Computed values

r2SCAN meta-GGA predicts that a-Co79Si10B11 (remark: a learned potential made the glass) has a harmonic heat capacity (500 K) of 0.469 J/(g K) and a harmonic heat capacity (600 K) of 0.476 J/(g K).

r2SCAN+rVV10 gives amorphous Al75Hf10Zr10La5 oxide (remark: a learned potential made the glass) a harmonic heat capacity (500 K) of 0.690 J/(g K) and a harmonic heat capacity (600 K) of 0.722 J/(g K).

r2SCAN+rVV10 gives non-crystalline Si40B46C14 (at.%, ρ = 2.492 g/cm³) (remark: a learned potential made the glass) a harmonic heat capacity (500 K) of 1.14 J/(g K) and a harmonic heat capacity (600 K) of 1.21 J/(g K).

r2SCAN+rVV10 predicts that non-crystalline Si0.69Mg0.31O0.676N0.676 (remark: a learned potential made the glass) has a harmonic heat capacity (500 K) of 0.995 J/(g K) and a harmonic heat capacity (600 K) of 1.06 J/(g K).

r2SCAN+rVV10 gives non-crystalline (SnO2)0.592(In2O3)0.218(Ga2O3)0.19 (remark: a learned potential made the glass) a harmonic heat capacity (500 K) of 0.459 J/(g K) and a harmonic heat capacity (600 K) of 0.474 J/(g K).

r2SCAN+rVV10 predicts that non-crystalline (SiO2)0.857(B2O3)0.143 (remark: a learned potential made the glass; the cells have voids) has a harmonic heat capacity (500 K) of 1.01 J/(g K) and a harmonic heat capacity (600 K) of 1.09 J/(g K).

r2SCAN+rVV10 predicts that non-crystalline Si0.77B0.23O0.313N1.048 (remark: a learned potential made the glass) has a harmonic heat capacity (500 K) of 1.01 J/(g K) and a harmonic heat capacity (600 K) of 1.09 J/(g K).

r2SCAN+rVV10 gives amorphous C55H33Si12 at 2.372 g/cm³ (remark: a learned potential made the glass; the glass is under strong stress) a harmonic heat capacity (500 K) of 1.36 J/(g K) and a harmonic heat capacity (600 K) of 1.54 J/(g K).

r2SCAN+rVV10 gives non-crystalline (HfO2)0.75(La2O3)0.25 (remark: a learned potential made the glass) a harmonic heat capacity (100 K) of 0.135 J/(g K), a harmonic heat capacity (150 K) of 0.193 J/(g K), a harmonic heat capacity (200 K) of 0.237 J/(g K), a harmonic heat capacity (250 K) of 0.268 J/(g K), a harmonic heat capacity (300 K) of 0.290 J/(g K) and a harmonic heat capacity (400 K) of 0.317 J/(g K).

r2SCAN meta-GGA predicts that a-Zr73Ta20Fe7 (remark: a learned potential made the glass; some cells are partly ordered) has a harmonic heat capacity (500 K) of 0.231 J/(g K) and a harmonic heat capacity (600 K) of 0.232 J/(g K).

r2SCAN+rVV10 predicts that non-crystalline Si30N25O10H35 (ρ = 2.206 g/cm³) (remark: a learned potential made the glass) has a harmonic heat capacity (100 K) of 0.258 J/(g K), a harmonic heat capacity (150 K) of 0.424 J/(g K), a harmonic heat capacity (200 K) of 0.579 J/(g K), a harmonic heat capacity (250 K) of 0.724 J/(g K), a harmonic heat capacity (300 K) of 0.853 J/(g K) and a harmonic heat capacity (400 K) of 1.06 J/(g K).

r2SCAN+rVV10 predicts that non-crystalline (Al2O3)0.376(HfO2)0.496(Y2O3)0.128 (remark: a learned potential made the glass) has a harmonic heat capacity (100 K) of 0.151 J/(g K), a harmonic heat capacity (150 K) of 0.239 J/(g K), a harmonic heat capacity (200 K) of 0.313 J/(g K), a harmonic heat capacity (250 K) of 0.370 J/(g K), a harmonic heat capacity (300 K) of 0.414 J/(g K) and a harmonic heat capacity (400 K) of 0.472 J/(g K).

r2SCAN+rVV10 gives amorphous As2Te3 (remark: a learned potential made the glass) a harmonic heat capacity (500 K) of 0.231 J/(g K) and a harmonic heat capacity (600 K) of 0.232 J/(g K).

r2SCAN meta-GGA gives a-Ti45Ta23B32 (remark: a learned potential made the glass) a harmonic heat capacity (100 K) of 0.155 J/(g K), a harmonic heat capacity (150 K) of 0.219 J/(g K), a harmonic heat capacity (200 K) of 0.261 J/(g K), a harmonic heat capacity (250 K) of 0.290 J/(g K), a harmonic heat capacity (300 K) of 0.309 J/(g K) and a harmonic heat capacity (400 K) of 0.334 J/(g K).

r2SCAN meta-GGA gives a-Fe78Co12P10 (remark: a learned potential made the glass; some cells are partly ordered) a harmonic heat capacity (100 K) of 0.245 J/(g K), a harmonic heat capacity (150 K) of 0.335 J/(g K), a harmonic heat capacity (200 K) of 0.382 J/(g K), a harmonic heat capacity (250 K) of 0.408 J/(g K), a harmonic heat capacity (300 K) of 0.424 J/(g K) and a harmonic heat capacity (400 K) of 0.441 J/(g K).

r2SCAN meta-GGA gives a-Zr71Ta19Cu10 (remark: a learned potential made the glass; some cells are partly ordered) a harmonic heat capacity (100 K) of 0.177 J/(g K), a harmonic heat capacity (150 K) of 0.206 J/(g K), a harmonic heat capacity (200 K) of 0.219 J/(g K), a harmonic heat capacity (250 K) of 0.225 J/(g K), a harmonic heat capacity (300 K) of 0.228 J/(g K) and a harmonic heat capacity (400 K) of 0.232 J/(g K).

r2SCAN+rVV10 gives non-crystalline As24Te37Se39 (remark: a learned potential made the glass) a harmonic heat capacity (500 K) of 0.256 J/(g K) and a harmonic heat capacity (600 K) of 0.257 J/(g K).

r2SCAN+rVV10 predicts that non-crystalline (Al2O3)0.315(SiO2)0.601(P2O5)0.084 (remark: a learned potential made the glass) has a harmonic heat capacity (500 K) of 0.983 J/(g K) and a harmonic heat capacity (600 K) of 1.04 J/(g K).

r2SCAN+rVV10 gives non-crystalline (La2O3)0.19(ZrO2)0.345(MgO)0.25(HfO2)0.214 (remark: a learned potential made the glass) a harmonic heat capacity (100 K) of 0.164 J/(g K), a harmonic heat capacity (150 K) of 0.247 J/(g K), a harmonic heat capacity (200 K) of 0.309 J/(g K), a harmonic heat capacity (250 K) of 0.354 J/(g K), a harmonic heat capacity (300 K) of 0.385 J/(g K) and a harmonic heat capacity (400 K) of 0.424 J/(g K).

r2SCAN+rVV10 gives amorphous Ta63Ti37 oxide (remark: a learned potential made the glass) a harmonic heat capacity (100 K) of 0.148 J/(g K), a harmonic heat capacity (150 K) of 0.223 J/(g K), a harmonic heat capacity (200 K) of 0.281 J/(g K), a harmonic heat capacity (250 K) of 0.326 J/(g K), a harmonic heat capacity (300 K) of 0.360 J/(g K) and a harmonic heat capacity (400 K) of 0.404 J/(g K).

r2SCAN+rVV10 gives amorphous Ge23Sb18Se41Te18 (remark: a learned potential made the glass) a harmonic heat capacity (500 K) of 0.261 J/(g K) and a harmonic heat capacity (600 K) of 0.263 J/(g K).

r2SCAN+rVV10 predicts that amorphous As49Se51 (remark: a learned potential made the glass) has a harmonic heat capacity (100 K) of 0.224 J/(g K), a harmonic heat capacity (150 K) of 0.269 J/(g K), a harmonic heat capacity (200 K) of 0.290 J/(g K), a harmonic heat capacity (250 K) of 0.301 J/(g K), a harmonic heat capacity (300 K) of 0.308 J/(g K) and a harmonic heat capacity (400 K) of 0.315 J/(g K).

r2SCAN+rVV10 predicts that non-crystalline (ZrO2)0.588(Bi2O3)0.176(TiO2)0.235 (remark: a learned potential made the glass) has a harmonic heat capacity (100 K) of 0.162 J/(g K), a harmonic heat capacity (150 K) of 0.240 J/(g K), a harmonic heat capacity (200 K) of 0.299 J/(g K), a harmonic heat capacity (250 K) of 0.343 J/(g K), a harmonic heat capacity (300 K) of 0.374 J/(g K) and a harmonic heat capacity (400 K) of 0.413 J/(g K).

r2SCAN+rVV10 predicts that non-crystalline (Ga2O3)0.221(In2O3)0.207(SnO2)0.3(ZnO)0.271 (remark: a learned potential made the glass) has a harmonic heat capacity (100 K) of 0.182 J/(g K), a harmonic heat capacity (150 K) of 0.266 J/(g K), a harmonic heat capacity (200 K) of 0.331 J/(g K), a harmonic heat capacity (250 K) of 0.379 J/(g K), a harmonic heat capacity (300 K) of 0.414 J/(g K) and a harmonic heat capacity (400 K) of 0.458 J/(g K).

r2SCAN+rVV10 gives amorphous B48C37H15 at 2.484 g/cm³ (remark: a learned potential made the glass; the glass is under strong stress) a harmonic heat capacity (500 K) of 1.62 J/(g K) and a harmonic heat capacity (600 K) of 1.81 J/(g K).

r2SCAN+rVV10 gives non-crystalline (SiO2)0.742(CaO)0.165(P2O5)0.031(TiO2)0.062 (remark: a learned potential made the glass) a harmonic heat capacity (500 K) of 0.935 J/(g K) and a harmonic heat capacity (600 K) of 0.991 J/(g K).

r2SCAN+rVV10 predicts that non-crystalline (Ga2O3)0.887(HfO2)0.113 (remark: a learned potential made the glass) has a harmonic heat capacity (100 K) of 0.188 J/(g K), a harmonic heat capacity (150 K) of 0.285 J/(g K), a harmonic heat capacity (200 K) of 0.361 J/(g K), a harmonic heat capacity (250 K) of 0.420 J/(g K), a harmonic heat capacity (300 K) of 0.464 J/(g K) and a harmonic heat capacity (400 K) of 0.521 J/(g K).

r2SCAN+rVV10 gives non-crystalline Ge27Sb33Te40 (remark: a learned potential made the glass) a harmonic heat capacity (500 K) of 0.223 J/(g K) and a harmonic heat capacity (600 K) of 0.223 J/(g K).

r2SCAN+rVV10 gives non-crystalline Ge26As5Te44Se25 (remark: a learned potential made the glass) a harmonic heat capacity (500 K) of 0.249 J/(g K) and a harmonic heat capacity (600 K) of 0.250 J/(g K).

r2SCAN+rVV10 gives non-crystalline C60H40 (ρ = 1.737 g/cm³) (remark: a learned potential made the glass) a harmonic heat capacity (500 K) of 1.68 J/(g K) and a harmonic heat capacity (600 K) of 1.93 J/(g K).

r2SCAN+rVV10 gives non-crystalline Ge14Sb5Te81 (remark: a learned potential made the glass) a harmonic heat capacity (100 K) of 0.173 J/(g K), a harmonic heat capacity (150 K) of 0.190 J/(g K), a harmonic heat capacity (200 K) of 0.198 J/(g K), a harmonic heat capacity (250 K) of 0.201 J/(g K), a harmonic heat capacity (300 K) of 0.203 J/(g K) and a harmonic heat capacity (400 K) of 0.206 J/(g K).

r2SCAN+rVV10 predicts that non-crystalline (ZnO)0.596(In2O3)0.242(SnO2)0.161 (remark: a learned potential made the glass) has a harmonic heat capacity (100 K) of 0.190 J/(g K), a harmonic heat capacity (150 K) of 0.272 J/(g K), a harmonic heat capacity (200 K) of 0.334 J/(g K), a harmonic heat capacity (250 K) of 0.378 J/(g K), a harmonic heat capacity (300 K) of 0.410 J/(g K) and a harmonic heat capacity (400 K) of 0.449 J/(g K).